DFT results

a lone W adatom on the Pb-alloyed Ru(0001) surface, with Pb in 25% of top-layer sites was studied in r2SCAN+rVV10 (remark: not checked against measurements; the adatom is metastable, as it's lower once it enters or rearranges the surface; it may sink or react before it hops; the program warned about an electronic state; the slab's magnetism may be an artefact; the added element's arrangement is assumed), where its E_a for exchange with a surface atom equals 1.655 eV.

a single Nb adatom on Zr(0001) was studied in r2SCAN+rVV10 (remark: this method missed its lab check on barriers; probably depends on the cell's size; the slab's magnetism may be an artefact), where its E_a for exchange with a surface atom equals 0.850 eV.

a single Co adatom on Cu(111) with Sb in a quarter of its top layer was studied in r2SCAN+rVV10 (remark: not checked against measurements; a lower route may have been missed; the added element's arrangement is assumed), where its E_a for exchange with a surface atom equals 0.777 eV.

a lone Cu adatom on the Pd-alloyed Al(111) surface, with Pd in 25% of top-layer sites was studied in r2SCAN+rVV10 (remark: not checked against measurements; the adatom is metastable, as it's lower once it enters or rearranges the surface; a lower route may have been missed; the adatom is partly embedded, or the surface buckles under it; probably depends on the cell's size; the added element's arrangement is assumed), where its E_a for exchange with a surface atom equals 0.370 eV.